DFT results

GaAlSb2 (100) in Pmn21, 17.3 Å thick film by DFT (r2SCAN) => surface energy 0.5 J/m²